DFT results

the aqueous conversion of [Co(C6H5O7)(OH)(H2O)2]²⁻ (distorted octahedral, quartet, ligand bound by 1 alcohol OH and 2 carboxyl O, protonated at coordinated alcohol O) to [Co(C6H5O7)(OH)(H2O)]²⁻ (trigonal bipyramidal, quartet, ligand bound by 1 alcohol OH and 2 carboxyl O, protonated at coordinated alcohol O), balanced by liquid water; ligand, in any protonation state: citrate
functional: PBE0-D3(BJ)/SMD//B3LYP-D4 with no outer waters
remark: not checked against measurements
standard free energy change ΔG° at 25 °C: -11.1 kJ mol⁻¹

aqueous conversion of [Zn(CH3S)(H2O)4]⁺ (distorted trigonal bipyramidal, singlet, ligand bound by 1 thiol S) to [Zn(CH3S)(H2O)3]⁺ (tetrahedral, singlet, ligand bound by 1 thiol S), balanced by liquid water; ligand, in any protonation state: methanethiolate
functional: PBE0-D3(BJ)/SMD//B3LYP-D4 with no outer waters
remark: not checked against measurements
standard free energy change ΔG° at 25 °C: -8.0 kJ mol⁻¹

the aqueous conversion of [Co(C10H12N2O8)(H2O)]²⁻ (capped trigonal prismatic, quartet, ligand bound by 2 amine N and 4 carboxyl O) to [Co(C10H12N2O8)(H2O)]²⁻ (octahedral, quartet, ligand bound by 2 amine N and 3 carboxyl O), ligand, in any protonation state: ethylenediaminetetraacetate
functional: r²SCAN-D4/SMD//B3LYP-D4 with no outer waters
remark: not checked against measurements
standard free energy change ΔG° at 25 °C: -1.4 kJ mol⁻¹

the aqueous conversion of [GaF(OH)(H2O)4]⁺ (octahedral, singlet) to [GaF(OH)(H2O)3]⁺ (trigonal bipyramidal, singlet), balanced by liquid water
functional: LC-ωPBE-D3(BJ)/SMD//B3LYP-D4 with no outer waters
remark: not checked against measurements
standard free energy change ΔG° at 25 °C: 6.3 kJ mol⁻¹

aqueous conversion of [La(HO2)3(H2O)3] (roughly tricapped trigonal prismatic, singlet, ligand bound by 3 O and 3 OH, protonated at coordinated O ×3) to [La(HO2)3(H2O)2] (square antiprismatic, singlet, ligand bound by 3 O and 3 OH, protonated at coordinated O ×3), balanced by liquid water; ligand, in any protonation state: peroxide
functional: ωB97M-V/SMD//B3LYP-D4 with no outer waters
remark: not checked against measurements
standard free energy change ΔG° at 25 °C: 2.2 kJ mol⁻¹

aqueous conversion of [Co(C4H5NO4)(H2O)3] (octahedral, quartet, ligand bound by 1 amine N and 2 carboxyl O) to [Co(C4H5NO4)(H2O)4] (octahedral, quartet, ligand bound by 1 amine N and 1 carboxyl O), balanced by liquid water; ligand, in any protonation state: iminodiacetate
functional: r²SCAN-D4/SMD//B3LYP-D4 with no outer waters
remark: not checked against measurements
standard free energy change ΔG° at 25 °C: 31.7 kJ mol⁻¹

aqueous conversion of [Zr(CO3)(OH)2(H2O)3] (pentagonal bipyramidal, singlet, ligand bound by 2 O) to [Zr(HCO3)(OH)3(H2O)2] (octahedral, singlet, ligand bound by 1 O, protonated at O), balanced by liquid water; ligand, in any protonation state: carbonate
functional: ωB97M-V/SMD//B3LYP-D4 with 12 explicit outer waters and a learned potential's vibrations
remark: not checked against measurements; unsure by about 10 kJ/mol
standard free energy change ΔG° at 25 °C: 43.0 kJ mol⁻¹

the aqueous conversion of [SbF(OH)2(H2O)] (seesaw, singlet) to [SbF(OH)2] (trigonal pyramidal, singlet), balanced by liquid water
functional: PBE0-D3(BJ)/SMD//B3LYP-D4 with no outer waters
remark: not checked against measurements
standard free energy change ΔG° at 25 °C: -8.3 kJ mol⁻¹

aqueous conversion of [WO2(C6H4NO2)(OH)(H2O)] (distorted octahedral, singlet, ligand bound by 1 carboxyl O and 1 ring N) to [WO2(C6H4NO2)(OH)] (trigonal bipyramidal, singlet, ligand bound by 1 carboxyl O and 1 ring N), balanced by liquid water; ligand, in any protonation state: picolinate
functional: r²SCAN-D4/SMD//B3LYP-D4 with no outer waters
remark: not checked against measurements
standard free energy change ΔG° at 25 °C: 19.2 kJ mol⁻¹

aqueous conversion of [TaO(C3H2O4)(OH)2(H2O)]⁻ (distorted octahedral, singlet, ligand bound by 2 carboxyl O) to [TaO(C3H2O4)(OH)2]⁻ (square pyramidal, singlet, ligand bound by 2 carboxyl O), balanced by liquid water; ligand, in any protonation state: malonate
functional: LC-ωPBE-D3(BJ)/SMD//B3LYP-D4 with no outer waters
remark: not checked against measurements
standard free energy change ΔG° at 25 °C: 9.4 kJ mol⁻¹

aqueous conversion of [TiO(C2H4NO2)(OH)3(H2O)]²⁻ (distorted octahedral, singlet, ligand bound by 1 amine N) to [TiO(C2H4NO2)(OH)3]²⁻ (trigonal bipyramidal, singlet, ligand bound by 1 amine N), balanced by liquid water; ligand, in any protonation state: glycinate
functional: ωB97M-V/SMD//B3LYP-D4 with no outer waters
remark: not checked against measurements
standard free energy change ΔG° at 25 °C: -10.5 kJ mol⁻¹

aqueous conversion of [In(C10H12N2O8)(H2O)2]⁻ (dodecahedral, singlet, ligand bound by 2 amine N and 4 carboxyl O) to [In(C10H12N2O8)]⁻ (octahedral, singlet, ligand bound by 2 amine N and 4 carboxyl O), balanced by liquid water; ligand, in any protonation state: ethylenediaminetetraacetate
functional: PBE0-D3(BJ)/SMD//B3LYP-D4 with no outer waters
remark: not checked against measurements
standard free energy change ΔG° at 25 °C: -16.3 kJ mol⁻¹

aqueous conversion of [Ru(C6H6NO6)(H2O)2] (octahedral, doublet, ligand bound by 1 amine N and 3 carboxyl O) to [Ru(C6H6NO6)(H2O)3] (octahedral, doublet, ligand bound by 1 amine N and 2 carboxyl O), balanced by liquid water; ligand, in any protonation state: nitrilotriacetate
functional: PBE0-D3(BJ)/SMD//B3LYP-D4 with no outer waters
remark: not checked against measurements
standard free energy change ΔG° at 25 °C: 33.4 kJ mol⁻¹

aqueous conversion of [CeO(H2O)6]²⁺ (pentagonal bipyramidal, singlet) to [CeO(H2O)7]²⁺ (dodecahedral, singlet), balanced with H2O(l)
functional: r²SCAN-D4/SMD//B3LYP-D4 with no outer waters
remark: not checked against measurements
standard free energy change ΔG° at 25 °C: -2.7 kJ mol⁻¹

aqueous conversion of [In(C3H11N2)(OH)(H2O)4]³⁺ (octahedral, singlet, ligand bound by 1 amine N, protonated at amine N) to [In(C3H11N2)(OH)(H2O)5]³⁺ (pentagonal bipyramidal, singlet, ligand bound by 1 amine N, protonated at amine N), balanced by liquid water; ligand, in any protonation state: 1,3-diaminopropane
functional: ωB97M-V/SMD//B3LYP-D4 with no outer waters
remark: not checked against measurements
standard free energy change ΔG° at 25 °C: 26.5 kJ mol⁻¹

aqueous conversion of [Sb(C4H4O6)(OH)(H2O)] (seesaw, singlet, ligand bound by 1 alcohol O and 1 carboxyl O, protonated at alcohol O and carboxyl O) to [Sb(C4H4O6)(OH)] (trigonal pyramidal, singlet, ligand bound by 1 alcohol O and 1 carboxyl O, protonated at alcohol O and carboxyl O), balanced by liquid water; ligand, in any protonation state: L-tartrate
functional: ωB97M-V/SMD//B3LYP-D4 with no outer waters
remark: not checked against measurements
standard free energy change ΔG° at 25 °C: -1.6 kJ mol⁻¹